Calculated properties

compound, space group, case, functional, remark, result
clean Mo(110) surface, -, "band of the bend of CH bonded to two C and Mo (the 6th highest in wavenumber of 6 such; 2 modes per cell) at the reacting site after the step aniline → NHPh* + H* (aniline dissociates at a bond to H), lateral cell size 1.1 nm²", PBEsol, not checked against measurements; the product may have lower forms, infrared band strength per cell for out-of-plane polarisation 7.8 km/mol
a-In-Ga-O (cation ratio In:Ga = 3:1), -, "O atom (bonded to 4 In; 3.78 Å from the defect) at an O vacancy (charge 0; the missing O was bonded to 3 In; nearest metals In at 1.6 Å, In at 1.8 Å, In at 2.3 Å, Ga at 3.6 Å and In at 3.8 Å)", HSE06 on r²SCAN geometries, such values missed their lab check; a learned potential made the glass, oxygen-17 quadrupolar coupling C_Q 2.50 MHz
zinc-blende BP, "F-43m, No. 216", "lanthanum-on-boron substitution, q = +1, S = 1/2, La displaced from the lattice site", HSE06, "rough, as its electronic state depends on the k-points", distance r(La–P) to the nearest P (counting atoms neighbouring La or its initial position) 2.54 Å; La–P bond-stretching force constant (closest P atom among the neighbours of La and of its original site) 13.0 eV/Å²; d(La–P) for the 2nd closest P neighboring La or its starting site 2.54 Å; La–P bond-stretching force constant k (2nd closest P among the neighbours of La and of its original site) 11.0 eV/Å²; d(La–P) for the 3rd closest P neighboring La or its starting site 2.58 Å; stretching constant k(La–P) for the 3rd nearest P among atoms neighboring La or its starting site 12.5 eV/Å²
NiAl, Pm-3m, "adsorbed atomic H on the (110) surface, unreconstructed, with the step along [1-11], on the vicinal (5 4 -1) surface with terraces 10.5 Å wide, one H per 9.9 Å of step, with H in the terrace's middle, bonded to 2 Ni of the terrace", PBEsol, -, height relative to the unrelaxed terrace 0.89 Å; shortest H-Ni interatomic distance 1.67 Å
"tetragonal HfO2:Sc,V (P42/nmc, 9.38% Sc and 9.38% V relative to all cations)", -, "fully relaxed, single Hf26Sc3V3O64 SQS", r2SCAN, "not checked against measurements; the tetragonal cell is distorted, and is tetragonal only on average; the cell is held, and may deform if free", average high-frequency dielectric constant ε_∞ 4.92
gaseous Cu(CO), -, name: carbonylcopper, binary-encounter-Bethe (BEB) theory on G0W0 levels//ωB97X-D3(BJ), not checked against measurements, total electron impact ionisation cross-section at 50 eV 6.88 Å²; total electron impact ionisation cross-section at 70 eV 7.42 Å²; total electron impact ionisation cross-section at 100 eV 7.55 Å²; total electron impact ionisation cross-section at 200 eV 6.74 Å²; total electron impact ionisation cross-section at 500 eV 4.60 Å²; total electron impact ionisation cross-section at 1000 eV 3.02 Å²
N vacancy close to the SiO2/Al0.25Ga0.75N interface for the two polar orientations of Al0.25Ga0.75N, -, "depth 3.2 Å in Al0.25Ga0.75N, interface 2 = N-polar (000-1) Al0.25Ga0.75N meeting SiO2, 2 Al + 2 Ga nearest neighbours", r2SCAN, one site in one model; one charge is only metastable; includes a wider rearrangement of the stack; not converged with the cell's size; the same calculation in HSE06 missed its lab check, "trap energy E_T − E_V for the +1/0 transition, with respect to the Al0.25Ga0.75N valence band 2.98 eV; trap energy E_T − E_V for the 0/-1 transition, with respect to the Al0.25Ga0.75N valence band 2.95 eV"
InSb (F-43m) with C on 6.25% of the In sites (9.0×10²⁰ cm⁻³), -, "periodic array of neutral dopants, at the undoped r2SCAN+rVV10 lattice, no spin-orbit coupling", TASK on r²SCAN geometries, not checked against measurements; its carriers are neither clearly free nor bound; the conduction band edge is ill-defined, shift of the lowest split CBM level upon doping -0.918 eV; spectral weight of the lowest level of the split conduction band edge 60 %; ΔE of the second-lowest split CBM level (doped minus undoped) 1.117 eV; unfolded spectral weight of the second-lowest component of the split conduction band minimum 36 %
chlorine-terminated silicon (100) in the 2×1 reconstruction (one Cl at each end of every dimer), -, "one impact of a neutral 75 eV Ar atom, normal incidence, aimed 0.1 Å from the highest Si atom, on a line passing 0.75 Å from an Cl 1.9 Å above the top and 0.10 Å from an Si at the top, slab at 0 K, at the moment of greatest force on the projectile", r2SCAN, "not checked against measurements; one trajectory, not a mean", E_pot relative to the resting slab plus the isolated projectile 26.18 eV
Zr2Al2O7 (amorphous), -, "reaction Zr-O + HCl → Zr-Cl + H-O of one molecule with one Zr-O bond, one bond, 2.17 Å, low-TS and low-product site, attacked Zr: 7 O, leaving O: 1 Al, 2 Zr, at 99° and 138° to the bond", PBE0-D3(BJ) on r²SCAN+rVV10 geometries, the same calculation in r2SCAN+rVV10 missed its lab check on reaction energies; a learned potential made the glass; other bonds change too; the search is unsure in glasses with a metal; the molecule falls apart with no barrier; the attacked bond doesn't fully break, "net reaction energy E_rxn (reference: molecule in vacuum and empty glass matrix, negative values favorable) -0.53 eV"
amorphous Ga-Zn oxide (Ga:Zn = 1:5), -, "O atom (neighbours Zn at 1.97 Å (which has 4 O), Zn at 1.97 Å (5 O), Zn at 1.98 Å (4 O), Zn at 2.05 Å (5 O); 2.53 Å from the defect) at interstitial H (charge -1; as H on metal; nearest metals Zn at 1.6 Å, Zn at 1.7 Å, Zn at 2.7 Å, Zn at 2.9 Å and Zn at 3.0 Å)", r2SCAN, "not checked against measurements; a learned potential made the glass; usually not the lowest form at this charge; includes a lasting rearrangement of the glass; without the cell's charged background, about 0.2 eV higher per unit of positive charge; with the core hole its sign may differ", initial-state ΔBE(O 1s) vs. the O mean in the defect-free film -0.84 eV; initial-state oxygen 1s core-electron binding energy minus that of the same atom without the defect -0.71 eV
alpha-Al2O3, "R-3c, No. 167", "nickel-on-aluminum substitution, charge -2, spin 1/2, about C1 symmetry, nucleus: O with 3 Al at 1.79 to 1.88 Å and 1 Ni at 1.97 Å, 1.97 Å from the atom with the most spin", PBEsol on HSE06 geometries, -, isotropic part of the ¹⁷O hyperfine tensor -20.3 MHz; electron–nuclear dipolar coupling constant T for ¹⁷O (A∥ = A_iso + 2T) -6.08 MHz; ¹⁷O quadrupole coupling constant 1.65 MHz; Voronoi atomic spin population ρ 0.030 electrons
the reaction Cu(hfac)2* → Cu(hfac)* + hfac* on Al/Cu-terminated θ-CuAl2(101), -, hfac: hexafluoroacetylacetonate, optB88-vdW//rev-vdW-DF2, the same calculation in rev-vdW-DF2 missed its lab check; the program warned about an electronic state; it probably has a faster way to split; no saddle was found on the path; further bonds break past the saddle; the top lies below the separated reactants or products, "highest energy on the proposed pathway, relative to the vapor-phase reactant -4.32 eV"
splitting of H2* into 2 H* on Si-terminated tetragonal WSi2(112) with N precoverage of 9.6 per nm², -, simulation cell of 1.24 nm² in the surface plane, rev-vdW-DF2, not checked against measurements; the surface itself rearranges; the layer rearranges into a lower form than its reference; the layer has a lower arrangement that the search missed; may include a further rebuilding of the surface, "energy change of the surface reaction, each species adsorbed on its own -2.72 eV"
bare Rh(111), -, "ordered monolayer of the phosphonic acid C6H2F5O3P (R-PO(OH)2 → RPO3H* + ½ H2, R = pentafluorophenyl)", rev-vdW-DF2, "not checked against measurements; a small difference, which magnifies errors", "ΔE per added molecule (2.68 → 3.22 molecules/nm², ΔE < 0 favorable) -2.3 eV; ΔE per added molecule (3.22 → 4.02 molecules/nm², ΔE < 0 favorable) -2.5 eV"
amorphous Ga2O3, -, "O atom (bonded to 3 Ga; 3.60 Å from the defect) at interstitial H (charge +1; as a hydroxyl; nearest metals Ga at 2.4 Å, Ga at 2.5 Å, Ga at 2.5 Å, Ga at 2.6 Å and Ga at 3.0 Å)", LAK on r²SCAN geometries, such values missed their lab check; a learned potential made the glass, oxygen-17 quadrupolar coupling C_Q 5.85 MHz
TS of the protolysis AlF3(g) + CH3C(O)OH(g) → Al(CH3C(O)O)F2(g) + HF(g), -, on the singlet potential energy surface, ωB97X-D3(BJ), -, bond-forming H···F distance 0.96 Å; Mayer bond order of the forming H-F bond 0.84
SiN(C(CH3)(NCH3))(CH3) fragment on Co–Si-terminated CoSi2 (110), -, -, rev-vdW-DF2, this method missed its lab check, "E_form using CH4, NH3, SiH4 and H2 gases as references 2.27 eV"
monoclinic ZrO2, "P21/c, No. 14", "defect pair of a titanium-on-zirconium substitution and a gallium-on-zirconium substitution, charge 0, spin 1/2, about C1 symmetry, nucleus: Zr with 7 O at 2.05 to 2.23 Å, 2.15 Å from the atom with the most spin", PBEsol on HSE06 geometries, "hardly checked against measurements for such a metal; a lower, rearranged state exists; the isotropic part lacks core polarization", anisotropic component (A∥ − A_iso)/2 of the ⁹¹Zr hyperfine tensor -0.17 MHz
the gas-phase oxidative addition Rh(Me-amd)(CO)2 + HBr → RhH(Me-amd)Br(CO)2, -, "Me-amd: N,N'-dimethylacetamidinate", PBE0-D3(BJ)//ωB97X-D3(BJ), the same calculation in ωB97M-V missed its lab check on activation energies, "Δ‡H at 298 K (singlet PES, referenced to separated reactants) 27.1 kJ/mol"
GaN, -, "defect pair of a tin-on-gallium substitution and a cadmium-on-gallium substitution, spin-1/2 center with charge +1, near-Cs symmetry", HSE06, -, total spin-up minus spin-down population of the Cd atoms 0.04 electrons; total spin-up minus spin-down population of the Ga atoms -0.03 electrons; total spin-up minus spin-down population of the N atoms 0.98 electrons; total spin-up minus spin-down population of the Sn atoms 0.00 electrons
"aqueous GeH2F-SiH3 + F⁻ reaction (Ge–Si cleavage, SiGe cluster model)", -, "1 M etchant, +3 explicit H2O, direct reaction, no adduct formed", r²SCAN-D4/SMD//B3LYP-D4, this method missed its lab check, "Gibbs free energy of the reactant complex relative to the separated reactants at 25 °C 34.4 kJ/mol; Gibbs energy of the first transition state relative to the separated reactants (Ge-F forms, Ge-O forms and Ge-Si breaks, 25 °C) 143.6 kJ/mol; Gibbs free energy of the intermediate (bond cleaved, new group on the central atom) relative to the separated reactants at 25 °C 129.5 kJ/mol; ΔG of TS2 vs. separated reactants (H transfer, 25 °C) 122.1 kJ/mol; G(product complex) − G(separated reactants) at 25 °C -8.7 kJ/mol"
ZnO, "P63mc, No. 186", "O vacancy at the a-type threading edge dislocation, Burgers vector 1/3⟨11-20⟩, line along [0001], glide plane (1-100), core structure: 8 ring, one defect per 10.4 Å of line", HSE06 on r²SCAN geometries, not checked against measurements, "equilibrium charge state q at the dislocation core for E_F = E_VBM + E_g/2 2 e; thermodynamically stable defect charge state in bulk, midgap Fermi level 2 e; +2/0 charge-state transition energy at the dislocation core, referenced to the bulk valence band edge 1.94 eV; charge transition level ε(+2/0) in the bulk, relative to the VBM 1.62 eV"
a free-standing (100) film of 6 cation layers cut from antipolar orthorhombic (Pbca) Hf0.5Zr0.5O2, -, "indexed on a 10.0 × 5.2 × 5.1 Å cell, Hf and Zr in alternate planes, at +3% biaxial strain, bare", r²SCAN on r²SCAN+rVV10 geometries, not checked against measurements; it may have no barrier to the lower form; only metastable, "surface energy γ (mean of both faces, relative to the equally strained crystal) 1.8 J/m^2; E − E_bulk(monoclinic P21/c, unstrained) 631.0 meV per cation; abs. face-to-face vacuum-level offset 0.00 eV"
a-In-Zn-O (cation ratio In:Zn = 1:1), -, "In atom (bonded to 6 O at 2.14 to 2.53 Å), non-defective cell, melt-quench realization 7", r²SCAN with semicore states, "such values missed their lab check, which had only other elements; a learned potential made the glass", C_Q (e²qQ/h) of ¹¹⁵In 252 MHz
reaction Co(Me-amd)2* → Co(Me-amd)* + Me-amd* on Co/Si-terminated CoSi(100) precovered with 6.4 Cl per nm², -, "1.56 nm² cell, Me-amd: N,N'-dimethylacetamidinate", harmonic transition-state theory on RPBE//rev-vdW-DF2, "the barrier may be far too high, as the path may not begin at the reactant's lowest pose; no saddle, and the path may rise further; may be too fast, as any rise to the separated fragments isn't counted; DFT didn't follow the whole path", "base-10 logarithm of the reaction probability per incident gas molecule at 300 °C, if not blocked by the layer -32.3"
F/AlN(0001) at θ = 0.75 F per surface Al, -, "Ga atom (bonded to 3 C, and to F of the surface) of intact adsorbed GaMe3, adsorbed at a surface density of 1.00 × 10¹⁴ per cm²", r²SCAN on r²SCAN+rVV10 geometries, "the slab has an unscreened polarization field; at best metastable, as a reacted form is lower; a bond of the surface opens", atoms-in-molecules (AIM) charge on Ga in the ground state 1.45 e; q_Bader(Ga) with the core hole (hole charge included) 1.73 e; adsorbate Bader electron gain in the core-hole state (overstates charge transfer) 0.19
an extra Ti atom in amorphous Ir45Ta55, -, "relaxed from the largest voids, mean over sites", RPBE on r²SCAN geometries, not checked against measurements; a learned potential made the glass, "solution energy with bulk titanium as the reference state -0.12 eV; E_sol at the saddle point of the easiest hop, referenced to bulk Ti 1.30 eV"
rutile MgF2, -, ruthenium interstitial, r2SCAN, the spin is unsure; a lower state may be missing, number of singly occupied orbitals in the -2 charge state 2; μ_Ru in the PAW sphere at defect charge state q = +4 1.63 μB; μ_Ru in the PAW sphere at defect charge state q = +3 0.89 μB; μ_Ru in the PAW sphere at defect charge state q = +1 0.89 μB; μ_Ru in the PAW sphere at defect charge state q = 0 1.71 μB; μ_Ru in the PAW sphere at defect charge state q = -1 0.97 μB
cubic perovskite TiSrO3, -, rhodium-on-strontium substitution, DD-RSH-CAM, less sure for a partly filled d or f shell; a charge may not be stable, (0/1+) defect level above the top of the valence band 2.81 eV; (0/1+) defect level below the bottom of the conduction band 1.45 eV; (1-/0) defect level above the top of the valence band 2.86 eV; (1-/0) defect level below the bottom of the conduction band 1.40 eV
gas-phase dissociative ionization e⁻ + CrO2H(NMe2) → CrO2(NMe2) + H⁺ + 2 e⁻, -, -, r²SCAN-D4//ωB97X-D3(BJ), not checked against measurements; the double hybrid and the other functionals disagree, minimum energy thermochemically required for the reaction at 0 K 16.10 eV
a-In-Zn-O (cation ratio In:Zn = 2:1), -, "O atom (bonded to 2 In and 2 Zn at 1.99 to 2.32 Å), non-defective cell, melt-quench realization 8", r²SCAN with semicore states, such values missed their lab check; a learned potential made the glass, oxygen-17 quadrupolar coupling C_Q 2.39 MHz